{"formula": "bare Ta(110)", "case": "ordered monolayer of the sulfonic acid C8H18O3S (R-SO3H → RSO3* + ½ H2, R = octyl), 4.35 molecules per nm², 1 per cell", "xc": "rev-vdW-DF2", "remark": "this kind of calculation missed its lab check; such changes were mostly too negative; its size may be too small, as electrons can leak through the layer", "change in work function after coating (Δφ) [eV]": -3.45}